Computed values

r2SCAN predicts that PbSn₃Mo₂ [Fmm2] (remark: without LO-TO splitting) has a highest phonon wavenumber at q = 0 (without LO–TO splitting) of 212 cm⁻¹.

PET-OMat-S (machine-learned potential) predicts that Bi₂CdBa₂ [Cmc2₁] (remark: without LO-TO splitting) has a highest phonon wavenumber at q = 0 (without LO–TO splitting) of 107 cm⁻¹.

PBEsol gives CuPd₂Cd [Fm3̄m] (remark: without LO-TO splitting) a highest phonon wavenumber at q = 0 (without LO–TO splitting) of 201 cm⁻¹.

MACE-MPA-0 (machine-learned potential) gives cubic spinel In₂CdO₄ (-1.2% (111) biaxial strain) (remark: without LO-TO splitting) a highest phonon wavenumber at q = 0 (without LO–TO splitting) of 583 cm⁻¹.

optPBE-vdW gives AlIrMnTa [F4̄3m] (ε_[111] = +0.75%, uniaxial) (remark: without LO-TO splitting) a highest phonon wavenumber at q = 0 (without LO–TO splitting) of 300 cm⁻¹.

PBEsol predicts that In₂Ti₆N [P3̄m1] (remark: without LO-TO splitting) has a highest phonon wavenumber at q = 0 (without LO–TO splitting) of 575 cm⁻¹.

SevenNet-l3i5 (machine-learned potential) gives YBa₂O₃F [P4/nmm] (remark: without LO-TO splitting) a highest phonon wavenumber at q = 0 (without LO–TO splitting) of 558 cm⁻¹.

r2SCAN gives PtTe2 [Pa-3] (remark: without LO-TO splitting) a highest phonon wavenumber at q = 0 (without LO–TO splitting) of 151 cm⁻¹.